crystal & system & theory & Mg–C distance (bond broken in the reaction) [angstrom] & MBO(Mg–C) for the bond broken during the reaction & Al–Cl distance (bond broken in the reaction) [angstrom] & MBO(Al–Cl) for the bond broken during the reaction & r(Mg–Cl) for the bond made in the reaction [angstrom] & MBO of the Mg–Cl bond that forms in the reaction \\
\hline
intermediate of the gas-phase ligand exchange MgCp2 + AlCl3 → MgCpCl + AlCpCl2 & spin singlet, original and newly formed bonds coexisting & ωB97X-D3(BJ) & 2.50 & 0.37 & 2.19 & 0.82 & 2.45 & 0.40 \\